DFT results

Calculations on Al2B4AsP3Sb2 [Cm] with PBEsol yield a bulk modulus of 105 GPa.